| Compound | Space group | System | Method | Remark | Result |
|---|---|---|---|---|---|
| Mg$_{3}$CdZn$_{2}$O$_{6}$ | C222 | neutral antisite cadmium on the zinc sublattice, 24-atom cell, from the pure elements | DFT (PBEsol) | - | energy of formation 1.13 eV |
| Zr2V3Cr | R-3m | Ta substituting for V, 1 in 12 | rVV10 | doubtful: it includes the strain energy of another functional's geometry | energy of substitution 0.15 eV |
| Ag3In2GaSe6 | C2 | neutral Se vacancy (site 4 of 6), 24-atom cell | HSE06 hybrid DFT | - | mean radial displacement of the defect's first coordination shell (positive outward) -0.418 Å; largest displacement of a host atom 0.843 Å |
| V$_{6}$CoRh | Pm-3 | - | r2SCAN meta-GGA | - | mass per unit volume 7.546 g cm⁻³; mean nearest-neighbor separation 2.382 Å; lattice constant a 4.686 Å; average distance from V to its 14 nearest neighbors 2.723 Å |
| Zr2Sn3S3Se7 | Cm | sheet, 1 layer | r2SCAN+D3(BJ) | doubtful | VBM depth below vacuum 6.21 eV |
| MnAu12Cu3 | P4/mmm | neutral Cu-on-Au antisite (site 1 of 5), 32-atom cell | r2SCAN meta-GGA | - | mean radial displacement of the defect's first coordination shell (positive outward) -0.048 Å; largest displacement of a host atom 0.078 Å |
| Ti8ZnSb2 | C2/m | (100) surface, 13.5 Å film | r2SCAN meta-GGA | - | mean nearest-neighbor separation 2.761 Å; film thickness (nucleus to nucleus) 12.96 Å; min. internuclear distance 2.717 Å |
| MgZnO2 | I41/amd | (001) surface, 6.4 Å film | DFT (PBEsol) | - | surface energy γ 0.86 J m-2 |